Compound & Space group & System & Functional & Work function φ [eV] \\
\hline
ε-Ag₃Sn & Pmmn, orthorhombic & (010) face & r2SCAN meta-GGA & 4.52 \\
B2 AuCd & - & (110) face & r2SCAN meta-GGA & 4.53 \\
As1 Ta1 & I4₁md, tetragonal & (110) face & r²SCAN+rVV10 & 4.19 \\
Ge1 Rh1 Sr1 & Pnma, orthorhombic & (101) face & r2SCAN meta-GGA & 2.10 \\